Calculated properties

hexafluoroacetylacetone (enol) adsorbed on hydroxylated α-Al2O3(0001), with 15.3 bridging OH per nm², associative (non-dissociative) adsorption at 0.73 nm⁻² by ωB97M-V//r2SCAN+rVV10 (remark: not checked against measurements; at best metastable, as a reacted form is lower in r2SCAN+rVV10) => E_ads (negative for stable adsorption) -0.89 eV
benzaldehyde adsorbed on amorphous SiO2 with 4.1 OH per nm², associative (non-dissociative) adsorption at 0.69 nm⁻² by RPBE-D3//r2SCAN+rVV10 (remark: the same calculation in r2SCAN+rVV10 missed its lab check; one small patch, and a learned potential made the glass; the surface is metastable, as it has a lower form; at best metastable, as a reacted form is lower in r2SCAN+rVV10) => E_ads (negative for stable adsorption) -1.23 eV
OH on Si(100)-(2×1) with each dimer atom capped by a single Cl, associative (non-dissociative) adsorption at 0.85 nm⁻² by r2SCAN+rVV10 (remark: not checked against measurements; at best metastable, as a reacted form is lower in r2SCAN+rVV10; a bond of the surface opens) => E_ads (negative for stable adsorption) -2.75 eV